cubic gallium phosphide, gallium vacancy neighboring an oxygen-for-phosphorus substitution, charge 0, spin 1, about C3v symmetry, nucleus: P with 4 Ga at 2.36 to 2.37 Å, 3.91 Å from the atom with the most spin, mean of 3 alike by DD-PBE0 on HSE06 geometries (remark: the isotropic part lacks core polarization) -> ³¹P Fermi contact hyperfine constant 9.75 MHz, anisotropic part of the ³¹P hyperfine tensor, (A∥ − a_iso)/2 6.88 MHz
Ir(111) with a quarter monolayer of O adsorbed at fcc hollows in a (2×2) pattern, Br atom (bonded to Si) of intact adsorbed SiBr4, θ = 0.98 nm⁻² by PBEsol ΔSCF on r2SCAN+rVV10 geometries (remark: its lab check passed, but had no case like this; at best metastable, as a reacted form is lower) -> Br 3d5/2 core-level binding energy relative to EF (calibrated against one experimental peak) 68.97 eV
H-covered Si(110) with one adatom bound to each topmost Si, etch step (*Si)(*SiH)2Si• + IF5(g) → (*Si)(*SiH)2SiF + IF4(g) (the dangling bond taking F from IF5), simulation cell of 1.25 nm² by r2SCAN+rVV10 -> zero-point energy correction to the barrier relative to the adsorbed reactant -0.05 eV, ZPE correction to the transition-state energy relative to the separated reactants -0.06 eV, ZPE correction to the reactant adsorption energy -0.01 eV, vibrational zero-point energy of the separated products relative to that of the separated reactants -0.04 eV
hydroxylated monoclinic HfO₂(1̄11) surface (2.3 terminal OH/nm², 2.3 bridging OH/nm²), Si atom (bonded to C and 3 Cl, and to O of the surface) of intact adsorbed SiMeCl3, θ = 0.76 nm⁻² by HSE06 ΔSCF on r2SCAN+rVV10 geometries (remark: not checked against measurements; at best metastable, as a reacted form is lower) -> core-level Si 2p3/2 binding-energy shift (relative to Si bonded to C and 3 Cl in gaseous SiMeCl3) -0.96 eV
amorphous In-Ga-Zn oxide (In:Ga:Zn = 1:2:1), H atom (neighbours Ga at 1.70 Å (which has 4 O), In at 1.86 Å (5 O); nearest O at 2.41 and 2.48 Å; H at 1.90 Å) at an O vacancy holding two H (charge 0; as two H on metals; the missing O was bonded to 2 In, 1 Ga and 1 Zn; nearest metals Zn at 2.1 Å, In at 2.2 Å, Ga at 2.3 Å, In at 2.4 Å and In at 3.3 Å) by LAK on r2SCAN geometries (remark: such values missed their lab check, which had only other elements; a learned potential made the glass) -> ²H quadrupole coupling constant C_Q 0.061 MHz, electric field gradient asymmetry parameter 0.53
wurtzite gallium nitride in P6₃mc, interstitial hydrogen atom neighboring a tin-for-gallium substitution, charge +1, spin 1/2, about Cs symmetry, nucleus: Ga with 4 N at 1.93 to 1.97 Å, 3.2 Å from the atom with the most spin by DD-PBE0 on HSE06 geometries (remark: this charge is never the stable one) -> e²qQ/h for ⁶⁹Ga 7.10 MHz, Voronoi spin population of the atom 0.001 electrons
SiO₂(101) (α-cristobalite, 4.9 single silanols/nm²), band of the bend of OH bonded to In and Si (one mode per cell) at the reacting site after the step O-SiMe3* + InMe3 → O-InMe2* + SiMe4 (earlier: SiMe3(NMe2) binds at O-H and loses NMe2 as HNMe2), in-plane cell area of 1.6 nm² by rev-vdW-DF2 (remark: such values missed their lab check in r2SCAN+rVV10; the product may have lower forms) -> harmonic vibrational wavenumber ν̃ 1071 cm⁻¹
β-Si3N4(0001) with 6.0 NH2 and 6.0 NH per nm², reaction N-Zr(C5H5)(NH2)2* + NH3 → N-Zr(NH2)3* + CpH (co-reactant's ligand exchange; following N-H* + ZrCp(NMe2)3 → N-Zr(C5H5)(NMe2)2* + HNMe2 and then N-Zr(C5H5)(NMe2)2* + NH3 → N-Zr(C5H5)(NH2)(NMe2)* + HNMe2 and then N-Zr(C5H5)(NH2)(NMe2)* + NH3 → N-Zr(C5H5)(NH2)2* + HNMe2; the grafted Zr is bonded to one NH of the surface), 1.50 nm² cell by HSE06-D3(BJ)//r2SCAN+rVV10 (remark: not checked against measurements) -> adsorption energy prior to reaction (negative values indicate binding) -0.67 eV, ΔE from infinitely separated reactants to infinitely separated products 1.19 eV, energy of the separated products relative to the separated reactants for the best site identified 1.13 eV, energy of the adsorbed products relative to the separated reactants, prior to desorption 0.84 eV, E_des of the gas-phase product 0.35 eV
sphalerite zinc telluride, oxygen-for-tellurium substitution, charge state 0, optimized geometry with off-center O by PBEsol (partly with r2SCAN force constants) + T-matrix and Boltzmann transport (remark: the same calculation in r2SCAN missed its lab check) -> lattice thermal conductivity at room temperature for a defect concentration of 1 × 10¹⁷ cm⁻³ 21.4 W m-1 K-1, lattice thermal conductivity κL (300 K, 1e18 defects/cm³) 20.1 W m-1 K-1, lattice thermal conductivity κl (300 K, 1e19 defects/cm³) 15.1 W m-1 K-1, 300 K lattice thermal conductivity at a defect density of 1E20 cm-3 7.42 W m-1 K-1, lattice thermal conductivity (LTC) with 1 × 10^21 defects/cm^3 at room temperature 2.56 W m-1 K-1
clean TiC(100), ordered monolayer of the thiol C8H18S (R-SH → RS* + ½ H2, R = octyl), 5.36 × 10¹⁴ molecules/cm², 1 per cell by optB88-vdW on rev-vdW-DF2 geometries (remark: not checked against measurements; noisy by about 0.05 eV) -> work function of the bare surface 4.69 eV
amorphous In-Ga-Zn oxide (In:Ga:Zn = 2:1:2), Zn atom (bonded to 4 O; 3.50 Å from the defect) at interstitial H (charge -1; as H on metal; nearest metals Zn at 1.7 Å, Zn at 1.7 Å, In at 3.2 Å, In at 3.2 Å and Zn at 3.5 Å) by r²SCAN (remark: not checked against measurements; a learned potential made the glass; usually not the lowest form at this charge; without the cell's charged background, about 0.2 eV higher per unit of positive charge; with the core hole its sign may differ) -> initial-state contribution to the Zn 1s binding energy shift from the average over Zn atoms in the defect-free film 0.14 eV, initial-state Zn 1s core-level binding energy shift relative to the same atom in the defect-free structure -0.04 eV
HCOOH* → HCOO* + H* step on an Ru(101̄5) slab with 2.4 Me-amd per nm² already adsorbed, 1.69 nm² cell, Me-amd: N,N'-dimethylacetamidinate by optB88-vdW//rev-vdW-DF2 (remark: the same calculation in rev-vdW-DF2 missed its lab check on clean surfaces' barriers; any barrier to entering the layer is left out) -> Ea,app (from the gas-phase reactant) -0.56 eV
titanium disilicide in Fddd, scandium-for-silicon substitution by optB86b-vdW on r2SCAN geometries (remark: not checked against measurements) -> solution energy of Sc relative to bulk Sc and bulk Si 1.03 eV
the reaction SiH4* → SiH3* + H* on Ru/Si-terminated CsCl-type RuSi(110) precovered with 14.4 Si per nm², 0.97 nm² cell by rev-vdW-DF2 (remark: the surface itself rearranges) -> Si–H distance in the transition state, breaking bond 1.71 Å, magnitude of the imaginary frequency at the transition state in the rigid-slab approximation 414 cm⁻¹, net Bader charge on the adsorbate in the activated complex -0.24 e, ZPE difference between transition state and initial state -0.08 eV
gaseous Ge(allyl)2, name: bis(allyl)germanium by G0W0@ωB97X-D3(BJ)//ωB97X-D3(BJ) (remark: not checked against measurements) -> electron binding energy of occupied level 15, numbered downward from the highest with degenerate levels taken together 21.8 eV, electron binding energy of occupied level 16, numbered downward from the highest with degenerate levels taken together 24.6 eV, electron binding energy of occupied level 17, numbered downward from the highest with degenerate levels taken together 25.8 eV
tantalum nitride in P6̄2m, Sn solute, chemical-potential range limited by precipitation of the pure elements or by vacancies forming spontaneously, without other compounds as competing phases by optB86b-vdW on r2SCAN geometries (remark: the same calculation in r2SCAN missed its lab check; may not be converged with the cell's size; this route is in doubt) -> equilibrium Ea for Ta-vacancy-assisted diffusion from the ground-state site, Ta-rich 7.47 eV, N-rich equilibrium activation enthalpy of diffusion via V_Ta, with its most stable site as the zero of energy 4.79 eV